Calculated properties

- zinc-blende beryllium oxide: Slack's formula on r2SCAN's elastic constants lattice thermal conductivity at 300 K from the Slack model 192.9 W m-1 K-1 [experimental value: BeO (P63mc): thermal conductivity = 240 W/(m K) (99.5% pure ceramic)]
- intermetallic MgCo2 [Fd-3m]: r²SCAN formation enthalpy 0.02 eV atom⁻¹
- copper beryllium aluminum sulfide (CuBe2AlS4) [I-4]: HSE06 calculated minimum direct energy gap 3.45 eV
- intermetallic MoReTc2 [P42/mmc]: r²SCAN magnetization M 0.00 Bohr magnetons per atom
- Be2B2O5 [Imm2]: r²SCAN elastic shear modulus 152 GPa, Young's modulus 361 GPa
- lead aluminum tantalum oxide (Pb2AlTaO6) [Fm-3m]: r²SCAN mass per unit volume 9.88 g cm⁻³, decomposition energy (negative if stable) 45 meV/atom, E_coh 5.85 eV atom⁻¹
- strontium ruthenium hydride (SrRu2H6) [Pnma]: HSE06 magnetization M 0.00 Bohr magnetons per atom
- cesium samarium tungsten oxide (CsSmW2O8) [C2/c]: the Bethe-Salpeter equation (on r2SCAN's bands) BSE-calculated electron–hole binding energy of the lowest-lying spin-singlet exciton 1.067 eV, singlet–triplet energy gap ΔE_ST 439.8 meV, lowest bright exciton oscillator strength for optimally polarised light 0.6 per nm³, total oscillator strength of the lowest bright exciton 0.19 per nm³, splitting between the lowest singlet and the first non-dark singlet 67 meV, energy offset ΔE of the lowest optically bright exciton from the lowest singlet state 231 meV
- InSSb [C2/m]: r2SCAN+rVV10 mass per unit volume 5.04 g cm⁻³, decomposition energy (negative if stable) 57 meV/atom, E_coh 3.25 eV atom⁻¹
- Sc2VC2 [P-3m1], (01-14) surface: r²SCAN E_vac − E_F 3.62 eV
- Pt2S6Si [R-3]: r2SCAN+rVV10 formation enthalpy -0.57 eV atom⁻¹
- θ-Al2O3 [C2/m], (100) surface: r²SCAN VBM depth below vacuum 7.11 eV
- B2BeO4 [Pc]: r²SCAN mass per unit volume 3.20 g cm⁻³, decomposition energy (negative if stable) 37 meV/atom, E_coh 6.60 eV atom⁻¹
- boron nitride (BN) [P63/mmc]: r²SCAN K_0 128 GPa [experimental value: bulk modulus = 36.7 GPa (h-BN)]
- BiMnAlO5 [Pbam]: r2SCAN+U K_0 186 GPa
- molybdenum beryllium carbide (MoBe4C3) [P63/mmc]: r²SCAN K_0 251 GPa
- intermetallic LaDyZn2Ga2 [P3m1]: GGA-PBEsol mass per unit volume 7.62 g cm⁻³, DOS at the Fermi level 0.18 per eV per atom
- hafnium titanium tin carbide (Hf2TiSnC2) [P63/mmc]: r²SCAN formation enthalpy -0.88 eV atom⁻¹
- LaS2Te4Y [Amm2]: r2SCAN+rVV10 K_0 50 GPa
- (111)-oriented intermetallic CaLaPt surface [P4/mmm]: r²SCAN E_vac − E_F 2.91 eV
- rock-salt YN [Fm-3m], temperature: 300: Boltzmann equation in PET-MAD, on a structure that the potential relaxed and DFT didn't average lattice thermal conductivity at 300 K from the Boltzmann transport equation with a machine-learned potential 16.71 W m-1 K-1, lattice thermal conductivity along the most conductive direction at 300 K from the Boltzmann transport equation with a machine-learned potential 16.71 W m-1 K-1, lowest directional lattice thermal conductivity at 300 K from the Boltzmann transport equation with a machine-learning interatomic potential 16.71 W m-1 K-1, lattice thermal conductivity anisotropy ratio κ_max/κ_min at 300 K (BTE, machine-learned potential) 1.00, mean lattice contribution to the thermal conductivity at 300 K with all elements monoisotopic (Boltzmann equation, machine-learnt potential) 16.71 W m-1 K-1, mean ratio of phonon linewidth to phonon frequency at 300 K from the Boltzmann equation with MLIP force constants 1.96 %
- CO3Sc4 [Pm-3m]: r²SCAN K_0 189 GPa
- B6Mg4O12Te [I-43m]: PBEsol, quasi-harmonic to first order average linear thermal expansion coefficient at 300 K (PBEsol) 2.7 10⁻⁶/K, average linear thermal expansion coefficient from 300 to 1000 K calculated with PBEsol 4.9 10⁻⁶/K, average Grüneisen parameter at 300 K (PBEsol) 0.56, isochoric thermal pressure coefficient at 300 K calculated with the PBEsol functional 1.30 MPa/K
- Ba5Pd4Cu4 [R-3m]: r2SCAN+rVV10 calculated energy gap 0.00 eV
- C6K2LaS2 [P-3m1], spin-orbit: if heavy: phonons alone in r2SCAN, at 300 K intrinsic (phonon-limited) resistivity ρ_e-ph at T = 300 K (r²SCAN plus SOC correction, if any) 11.44 μΩ·cm, electron λ_mfp (300 K, r2SCAN, any SOC correction applied) 34.7 nm
- manganese iron silicide (MnFeSi2) [Fm-3m]: r²SCAN elastic shear modulus 135 GPa, Young's modulus 345 GPa
- magnesium nickel oxide (Mg4NiO5) [C2/m], temperature: 300: r2SCAN+U (remark: without scattering by spins) largest eigenvalue of κ_lat (r2SCAN+U, phonon BTE, T = 300 K) 31.61 W m-1 K-1, r2SCAN+U BTE mean phonon thermal conductivity at 300 K neglecting phonon-isotope scattering 26.63 W m-1 K-1, lattice thermal conductivity along the a axis at 300 K from the Boltzmann transport equation with r2SCAN+U 24.36 W m-1 K-1, κ_lat,b (300 K, BTE, r²SCAN+U) 31.61 W m-1 K-1, c-axis lattice thermal conductivity at 300 K from the Boltzmann transport equation with r2SCAN+U 22.15 W m-1 K-1
- rubidium copper tantalum telluride (Rb2CuTaTe4) [Fddd]: r2SCAN+rVV10 K_0 18 GPa
- Bi2Pd3Au4Te6 [P-3m1]: r²SCAN magnetization M 0.00 Bohr magnetons per atom
- Tc4Os4CN [P-6m2]: GGA-PBEsol elastic shear modulus 241 GPa, Young's modulus 603 GPa
- TiSF [Pmmn]: r2SCAN+rVV10 magnetization M 0.00 Bohr magnetons per atom
- pyrite-type gold diantimonide: r²SCAN mass per unit volume 9.58 g cm⁻³, decomposition energy (negative if stable) -48 meV/atom, E_coh 2.90 eV atom⁻¹, DOS at the Fermi level 0.42 per eV per atom [experimental value: density = 9.98 g/cm³ (aurostibite, synthetic)]